Simulation summary

* AlSr2LiSi2 (space group Ibam, No. 72): DFT-r2SCAN plasma frequency 0.49 eV, rms Fermi velocity ⟨v_F²⟩^(1/2) 2.45 ×10⁵ m/s, ρ_0λ product 526 ×10⁻¹⁶ Ω m², min. plasma freq. 0.26 eV, maximum plasma frequency 0.58 eV, resistivity × MFP along the best axis 389 ×10⁻¹⁶ Ω m²